crystal	symmetry	case	method	remark	result
TiW2N3	P63mc	-	DFT (PBEsol)	-	DOS near EF (about ±0.4 eV) 0.528 states/eV per atom
FeHf5S6	P-31m, No. 162	-	rSCAN	not the ground state	DOS near EF (about ±0.4 eV) 0.423 states/eV per atom; spin polarization near the Fermi level 6.42 %; highest spin moment of any atom 3.076 Bohr magnetons
AlB3PNAs2	Cm	-	r2SCAN+SOC	-	DOS near EF (about ±0.4 eV) 0.050 states/eV per atom
Pt3SnZrSe10	P3m1, No. 156	at 6 gigapascals	DFT-LDA	-	DOS near EF (about ±0.4 eV) 0.218 states/eV per atom
germanium diselenide (GeSe2)	Pa-3, No. 205	-	DFT-LDA	doubtful	DOS near EF (about ±0.4 eV) 0.339 states/eV per atom
AlMnSi	P4/nmm, No. 129	-	DFT (PBEsol)	-	DOS near EF (about ±0.4 eV) 0.545 states/eV per atom; spin polarization near the Fermi level -43.89 %; highest phonon frequency at q = 0 for the cell used in the calculation 408.8 cm^-1; highest spin moment of any atom 1.564 Bohr magnetons
RuSrP	P4/nmm, No. 129	-	DFT (r2SCAN)	-	DOS near EF (about ±0.4 eV) 0.510 states/eV per atom
Pt2La4Si5Ge	Fmm2, No. 42	-	DFT (PBEsol)	-	DOS near EF (about ±0.4 eV) 0.500 states/eV per atom; isotropic shear modulus μ (Hill approximation) 55.03 GPa; Hill-averaged Young's modulus 139.5 GPa; highest phonon frequency at q = 0 for the cell used in the calculation 403.9 cm^-1; excess enthalpy over a mechanical mixture of Pmm2 La2PtGe3 and Pmm2 La2PtSi3 -4.923 meV atom⁻¹; Voigt-Reuss-Hill Poisson ratio ν_VRH 0.268
SnNbZr	I4/mmm, No. 139	-	r2SCAN+SOC	-	DOS near EF (about ±0.4 eV) 0.575 states/eV per atom
Ti3Te2	I4/mmm, No. 139	-	BEEF-vdW	-	DOS near EF (about ±0.4 eV) 0.925 states/eV per atom
BaMgGe	P4/nmm	-	DFT (r2SCAN)	-	DOS near EF (about ±0.4 eV) 0.117 states/eV per atom
rock-salt zirconium carbide	-	-	hybrid DFT (HSE06)	-	DOS near EF (about ±0.4 eV) 0.079 states/eV per atom
NiMnBaAs2	F222, No. 22	-	vdW-DF-cx	-	DOS near EF (about ±0.4 eV) 0.731 states/eV per atom; spin polarization near the Fermi level 17.62 %; highest spin moment of any atom 2.866 Bohr magnetons
Ba3Ti2S7	I4/mmm	-	optPBE-vdW	-	DOS near EF (about ±0.4 eV) 0.259 states/eV per atom
GeAs2	Pa-3	-	DFT (PBEsol)	-	DOS near EF (about ±0.4 eV) 0.367 states/eV per atom
Cu3Au-type Ir3Hf	-	-	HSE12s	-	DOS near EF (about ±0.4 eV) 0.510 states/eV per atom; highest phonon frequency at q = 0 for the cell used in the calculation 212.4 cm^-1